DFT results

TlGaBi2 (P4/mmm) by rSCAN (remark: doubtful: the k-mesh, or the interpolation on it, may be too coarse) -> density of electronic states g(E) within roughly 0.2 eV on either side of the Fermi level 0.454 states/eV per atom, average Fermi velocity 7.300 10⁵ m/s
orthorhombic CoPtFe₂ (Cmmm) by WC -> density of electronic states g(E) within roughly 0.2 eV on either side of the Fermi level 0.886 states/eV per atom, average Fermi velocity 3.164 10⁵ m/s, spin polarization ratio near the Fermi energy -55.33 %, largest on-site spin moment 2.686 μ_B
tetragonal Cu₂LaSi₂ (I4/mmm), uniaxially strained by +4.5% along [110] by DFT-LDA -> density of electronic states g(E) within roughly 0.2 eV on either side of the Fermi level 0.298 states/eV per atom, energy relative to the unstrained structure 14.04 meV per atom, uniaxial stress (tension positive) 5.961 GPa
trigonal WTa₄CN₄ (P3m1) by DFT-LDA -> density of electronic states g(E) within roughly 0.2 eV on either side of the Fermi level 0.208 states/eV per atom